According to r2SCAN meta-GGA, La₂CrC₂ (space group No. 136) has a shear modulus μ of 59.1 GPa, an E of 148 GPa, a Poisson ratio (ν) of 0.25, a density of 6.90 g/cm^3, an incompressibility K of 97.7 GPa and a universal anisotropy index A^U of 0.20.